Calculated properties

Compound & Space group & System & Functional & Remark & Electron effective mass [mₑ] \\
\hline
InSbSe & Pm, no. 6 & - & r²SCAN+D3(BJ) & - & 0.36 \\
GaAlIn3BP6 & Cm & - & GGA-PBEsol & - & 0.45 \\
AuCl6Cs2Cu & I4/mmm, no. 139 & - & MS0 & - & 0.63 \\
SrCa2O3 & P-3m1 & - & r²SCAN & - & 0.55 \\
InS3Si & P-31m, no. 162 & - & r²SCAN+D3(BJ) & - & 0.23 \\
BGa2P3 & Cm, no. 8 & - & mBEEF & - & 0.33 \\
rhombohedral As2Te3 & - & two-dimensional (2D) nanosheet, 3 layers thick & r²SCAN+D3(BJ) & - & 0.06 \\
Bi2CsF7 & Cmmm, no. 65 & - & HISS & - & 0.59 \\
half-Heusler CoGeNb & - & - & revTPSS & - & 1.60 \\
H6IrNaRa & F-43m, no. 216 & - & HLE17 & - & 0.84 \\
CaCl2SSr & P2/m, no. 10 & - & r²SCAN+D4 & - & 0.73 \\
C4Hf2SiTi & P3m1, no. 156 & - & vdW-DF3-opt1 & - & 0.50 \\
CdPb3SSe3 & Cm, no. 8 & - & r²SCAN+rVV10 & doubtful & 0.23 \\
Sb2STe2 & R-3m & sheet, 1 layer & HSE06+D3 & - & 0.11 \\
HgISbTe & Cm, no. 8 & - & revTPSS & doubtful & 0.26 \\
ordered CuGaTe1.5S0.5 & C2, no. 5 & - & TASK & - & 0.14 \\